DFT results

Within r²SCAN+rVV10, initially bare α-Al2O3(1-102), after adsorbing 4.1 HF per nm² (1.22 nm² cell) (remark: from a provisional projection) is found to have a mean H-O ICOHP for added H bonded to 1 O of -9.06 eV and an ICOBI bond index of the H–O bonds, averaged over added H with O coordination number 1 of 0.72.